1. periclase (MgO), defect pair of a missing Mg atom and N incorporated on the O sublattice, charge 0, spin 1/2, about Cs symmetry, nucleus: Mg with 5 O at 2.01 to 2.09 Å, 2.82 Å from the atom with the most spin: r2SCAN on HSE06 geometries (remark: this charge is never the stable one) ²⁵Mg quadrupolar coupling constant CQ 9.52 MHz, integrated spin magnetization in the atom's Voronoi volume 0.007 electrons
2. monoclinic ZrO2 [P21/c], Mg on Zr's site next to interstitial H, charge 0, spin 1/2, about C1 symmetry, nucleus: Mg with 6 O at 2.05 to 2.35 Å and 1 H at 2.12 Å, part of the defect, 2.56 Å from the atom with the most spin: DFT-HSE06 (remark: this charge is never the stable one) ²⁵Mg quadrupolar coupling constant CQ -4.91 MHz, asymmetry parameter of the electric-field-gradient (EFG) tensor 0.48, integrated spin magnetization in the atom's Voronoi volume 0.002 electrons, PAW-sphere s spin population of the atom -0.001 electrons
3. C [Fd-3m], Al on C's site next to Mg on C's site, charge 0, spin 1/2, about Cs symmetry, nucleus: Mg with 9 C at 1.82 to 2.09 Å and 1 Al at 2.16 Å, part of the defect, 3.59 Å from the atom with the most spin: r2SCAN on HSE06 geometries ²⁵Mg quadrupolar coupling constant CQ 8.63 MHz, integrated spin magnetization in the atom's Voronoi volume 0.008 electrons
4. monoclinic HfO2, defect pair of Cu at an interstitial site and Mg incorporated on the Hf sublattice, charge 0, spin 1/2, about C1 symmetry, nucleus: Mg with 6 O at 2.01 to 2.33 Å and 1 Cu at 2.46 Å, part of the defect, 2.46 Å from the atom with the most spin: DD-PBE0 on HSE06 geometries ²⁵Mg quadrupolar coupling constant CQ 4.86 MHz, integrated spin magnetization in the atom's Voronoi volume -0.003 electrons